strontium silver palladium chloride (SrAg₂PdCl₆) (P1, No. 1) / r²SCAN+rVV10 / calculated band-gap energy: 1.43 eV
RbC₂O₂ (C2/m, No. 12) / r²SCAN / calculated band-gap energy: 3.03 eV
MgSiF₆ (P-31c, No. 163) / HSE / calculated band-gap energy: 10.33 eV
La-Mg-Cu compound La₈MgCu₂ (C2/m, No. 12) / r²SCAN / calculated band-gap energy: 0.00 eV
thallium niobium sulfide (Tl₄Nb₂S₁₁) (P-1, No. 2) / r²SCAN+rVV10 / calculated band-gap energy: 1.31 eV
Y12SnSi4S28 (P1) / HSE / calculated band-gap energy: 2.56 eV
ScAlN2 (Pmc21) / HSE / calculated band-gap energy: 4.23 eV
Sr2EuSbO6 (R-3) / HSE / calculated band-gap energy: 3.64 eV
francium vanadium sulfide (Fr₂VS₂) (Ibam, No. 72) / HSE / calculated band-gap energy: 1.42 eV
rhombohedral silver fulminate (AgCNO) / HSE / calculated band-gap energy: 4.29 eV
C₁₇H₁₆BrNO₃S (P-1, No. 2) / HSE / calculated band-gap energy: 4.13 eV
zirconium titanium silicide (ZrTiSi₂) (Pmc2₁, No. 26) / HSE / calculated band-gap energy: 0.00 eV
B₃N₃H₃F₃ (R-3c, No. 167) / HSE / calculated band-gap energy: 7.00 eV
SrHfSi₃O₉ (P-6c2, No. 188) / HSE / calculated band-gap energy: 6.55 eV
LiCdPO₄ (Pna2₁, No. 33) / HSE / calculated band-gap energy: 5.23 eV
potassium terbium chloride (K₃TbCl₆) (P2₁/c, No. 14) / HSE (remark: 4f levels left out) / calculated band-gap energy: 6.94 eV
manganese chromium oxide (Mn₂CrO₄) (C2/c, No. 15) / HSE / calculated band-gap energy: 2.62 eV
Rb3NaBe2H8 (P-3m1) / r²SCAN / calculated band-gap energy: 4.87 eV
platinum sulfide (PtS₂) (P6₃mc, No. 186) / HSE / calculated band-gap energy: 1.56 eV; vs experiment: PtS2 (P-3m1): band gap = 0.95 eV (layer-type structure)
potassium sodium yttrium chloride (K₂NaYCl₆) (P2₁/c, No. 14) / HSE / calculated band-gap energy: 6.86 eV
silver aluminum telluride (AgAl₅Te₈) (C2, No. 5) / HSE / calculated band-gap energy: 1.54 eV
thorium plutonium oxide (ThPuO₄) (R-3m, No. 166) / HSE / calculated band-gap energy: 2.97 eV
NiIrTeO₆ (P-31c, No. 163) / HSE / calculated band-gap energy: 0.43 eV
lutetium yttrium sulfide (LuY₃S₄) (C2/m, No. 12) / HSE / calculated band-gap energy: 0.00 eV
tungsten molybdenum selenide (W₂MoSe₆) (P-6m2, No. 187) / GW (G0W0@r²SCAN) / calculated band-gap energy: 1.50 eV
BaSi₂O₂N₂ (Pbcn, No. 60) / HSE / calculated band-gap energy: 4.44 eV; vs experiment: BaSi2O2N2 (phase not stated): band gap = 6.6 eV
LiGe2VO6 (P21/c) / HSE / calculated band-gap energy: 3.32 eV
holmium nickel oxide (HoNiO₃) (Pnma, No. 62) / HSE (remark: 4f levels left out) / calculated band-gap energy: 0.00 eV
TaS₂Br (Cmcm, No. 63) / HSE / calculated band-gap energy: 1.12 eV
thallium molybdenum chloride (Tl₃MoCl₇) (Cm, No. 8) / HSE / calculated band-gap energy: 1.18 eV
(C6H12N10)Cl2 (P-1) / r²SCAN+rVV10 / calculated band-gap energy: 2.20 eV
KNaLaBiO₅ (P4/nmm, No. 129) / HSE / calculated band-gap energy: 2.75 eV